First-principles data

HISS run on monoclinic Ba1 O6 V2 [C2/m, monoclinic], (0 1 0)-oriented surface, 3.7 Å thick layer finished: conduction band minimum below the vacuum level = 3.67 eV
DFT-LDA run on tetragonal Ni1 Pd3 S4 [P42/m, tetragonal], neutral palladium vacancy (site 1 of 2), vs. pure elements, 32 atoms/cell (remark: doubtful: it includes the strain energy of another functional's geometry) finished: formation energy = 2.44 eV
PET-MAD-S 1.6 (machine-learned potential) run on monoclinic Ga3 K2 Na1 Te6 [C2/m, monoclinic] (remark: doubtful: the cell and its end members may not have kept one structure) finished: ΔE_mix vs. R-3m NaGaTe2 and R-3m KGaTe2 = 8.203 meV per atom
HSE06 hybrid DFT run on LaSeO3F [P21/m] finished: calculated minimum direct band gap = 5.922 eV
GGA-PBEsol run on tetragonal Au4 Sc1 Zn3 [P4/mmm, tetragonal], neutral zinc vacancy (site 2 of 3), vs. pure elements, 32 atoms/cell finished: formation energy = 1.11 eV
HSE06 hybrid DFT run on tetragonal As2 O2 Sr2 Zn3 [I4/mmm, tetragonal], (1 0 0)-oriented surface, 4.1 Å thick layer finished: conduction band minimum below the vacuum level = 2.33 eV
MS-B86bl run on orthorhombic Hf2 Mo1 Si2 Ta1 [Pmc21, orthorhombic], vanadium-for-tantalum substitution, substituted fraction x = 1/4 (remark: doubtful: it includes the strain energy of another functional's geometry) finished: substitution energy = -0.01 eV
BEEF-vdW run on tetragonal Co5 Ir1 Ni1 [I4mm, tetragonal], (1 0 0)-oriented surface, 6.3 Å thick layer finished: magnetic moment = 1.38 μB per atom
r2SCAN meta-GGA run on rhombohedral Li1 Po2 Y1 [R-3m, rhombohedral] finished: hole conductivity effective mass (directional harmonic mean) = 0.297 mₑ
OFR2 run on tetragonal Ag3 Cu1 Pt6 W2 [I4mm, tetragonal] finished: calculated energy band gap = 0.00 eV
HSE06+D3 run on W2S2SeTe [Cm] finished: mean layer spacing = 6.620 Å
r2SCAN meta-GGA run on LaYAsSb [R3m], (11-20) surface, 6.5 Å film finished: surface energy γ = 1.20 J/m2
PET-OMAD-S (machine-learned potential) run on orthorhombic Ga3 Ge2 Pb1 Sr3 Zn6 [Fmm2, orthorhombic] finished: formation energy per atom = -0.37 eV atom⁻¹
HSE06 hybrid DFT run on monoclinic C1 Ge5 Si4 [Cm, monoclinic], neutral silicon self-interstitial, periodic cell with 30 atoms finished: D(E) averaged from about 0.4 eV below to about 0.4 eV above EF = 0.076 states/eV per atom
GGA-PBEsol run on cubic Co2 Cu1 Nb1 [Fm-3m, cubic], (1 1 0)-oriented surface, 8.2 Å thick layer finished: surface energy γ = 2.57 J/m2
GGA-PBEsol run on tetragonal Au12 In1 Pd3 [P4/mmm, tetragonal], zinc-for-palladium substitution (site 1 of 2), substituted fraction x = 1/6 finished: substitution energy = -0.22 eV
vdW-DF-cx+U+SOC run on orthorhombic Mg3 Ni1 O4 [Cmmm, orthorhombic] finished: magnetic moment = 0.25 μB per atom
MACE-MPA-0 (machine-learned potential) run on hexagonal Co3 Ir1 Nb2 [P63/mmc, hexagonal] finished: softest optical mode frequency at q = 0 (negative if unstable) = 63.13 cm⁻¹
r2SCAN meta-GGA run on rhombohedral Mg1 O8 S2 Sr1 [R-3, rhombohedral], neutral oxygen self-interstitial, vs. pure elements, 48 atoms/cell finished: formation energy = 2.95 eV
GGA-PBEsol run on tetragonal B1 Mn2 [I4/mcm, tetragonal], (1 0 1)-oriented surface, 7.9 Å thick layer (remark: doubtful) finished: surface energy γ = 3.55 J/m2
r2SCAN meta-GGA run on orthorhombic Au5 In1 Pd6 [Immm, orthorhombic], (0 0 1)-oriented surface, 18.7 Å thick layer finished: surface energy γ = 1.35 J/m2
r²SCAN+SOC run on Mg3Pt12Ag [P4/mmm], neutral N interstitial, 32-atom cell finished: D(E) averaged from about 0.4 eV below to about 0.4 eV above EF = 0.689 states/eV per atom
DFT-LDA run on orthorhombic Ir1 Li1 Sn4 [Fmmm, orthorhombic] finished: D(E) averaged from about 0.4 eV below to about 0.4 eV above EF = 0.245 states/eV per atom
r2SCAN meta-GGA run on tetragonal Nb5 Ru1 [P4/mmm, tetragonal], (1 1 0)-oriented surface, 4.5 Å thick layer finished: mean NN distance = 2.618 Å, slab thickness d between the centres of the outermost atoms = 2.234 Å, minimum nearest-neighbour distance = 2.526 Å
HSE06 hybrid DFT run on trigonal C1 Hf2 [P-3m1, trigonal] finished: D(E) averaged from about 0.4 eV below to about 0.4 eV above EF = 0.493 states/eV per atom
HSE06 hybrid DFT run on tetragonal Rh1 Ta2 Zr2 [I4/mmm, tetragonal], (1 1 0)-oriented surface, 4.7 Å thick layer finished: D(E) averaged from about 0.2 eV below to about 0.2 eV above EF = 0.970 states/eV per atom
r2SCAN meta-GGA run on Y4PtIn3, (110) film, about 10 Å thick (on the ordered crystal's own axes), with Sc for the outermost Y finished: workfunction = 3.83 eV
HSE06 hybrid DFT run on rhombohedral Ca3 Ga1 Ir2 [R-3c, rhombohedral], germanium-for-gallium substitution, substituted fraction x = 1/4 finished: substitution energy = -0.36 eV
MACE-MPA-0 (machine-learned potential) run on orthorhombic Co2 Ni1 Si2 Ti1 [Pmn21, orthorhombic], (1 0 0)-oriented surface, 5.4 Å thick layer finished: surface energy γ = 2.35 J/m2
r2SCAN meta-GGA run on ScGa [Cmcm] finished: formation energy per atom = -0.70 eV atom⁻¹
HSE06 hybrid DFT run on Ga3Al4P7 [R3], neutral Al interstitial, 28-atom cell, from the pure elements (remark: doubtful: it includes the strain energy of another functional's geometry) finished: formation energy = 4.53 eV
MACE-MPA-0+D3(BJ) (machine-learned potential) run on Zn2In2S5, neutral Zn vacancy (site 2 of 2) in a sheet, 36-atom cell, from the pure elements finished: formation energy = 0.96 eV